DFT results

Pd₇Er₃P₄ (C2/m, no. 12) by r2SCAN meta-GGA -> mean Er Bader volume 14.5 Å3, mean Pd Bader volume 16.8 Å3, mean P Bader volume 16.8 Å3
AuPd₅La₈ (I-4, no. 82) by r2SCAN meta-GGA -> mean La Bader volume 24.9 Å3, mean Pd Bader volume 31.8 Å3, mean Au Bader volume 34.8 Å3
Ta3Nb3Sn2 (Pmm2) by r2SCAN meta-GGA -> mean Ta Bader volume 18.1 Å3, mean Nb Bader volume 17.0 Å3, mean Sn Bader volume 21.7 Å3
Zn₄CdSe₅ (P3m1, no. 156) by r2SCAN meta-GGA -> mean Cd Bader volume 21.1 Å3, mean Zn Bader volume 14.9 Å3, mean Se Bader volume 31.7 Å3